DFT results

## ordered MnS<sub>0.5</sub>Se<sub>0.5</sub> (space group R-3m, no. 166), ↑↓↑↓ spin stacking of (10-10) planes
r2SCAN meta-GGA results
highest spin magnetic moment among all atomic sites: 4.353 μB

## Ge2Si (space group C2/m)
Tersoff (force field) results
frequency of the lowest Γ-point optical mode (negative values denote imaginary frequencies): 142.0 1/cm